Simulation summary

DFT-PBEsol predicts that sulfur at the phosphorus position (S_P) (site 5 of 8) in monoclinic ordered In0.875Ga0.125P (Cm) (site fraction 1/16) has a substitution energy E_sub of 0.04 eV. DFT-r2SCAN predicts that a neutral rhodium vacancy (V_Rh) (5-fold site) in tetragonal ZnRh3La2P4 (P-4m2) (30-atom host supercell, chemical potentials taken from the elemental phases) has an E_form of 2.08 eV.